DFT results

* BaCdO2 [P3121]: PBEsol+D3(BJ) ΔEf -1.90 eV per atom
* FeNiCu2 [P4mm]: r2SCAN meta-GGA (remark: without LO-TO splitting) highest phonon wavenumber at q = 0 (without LO–TO splitting) 283 1/cm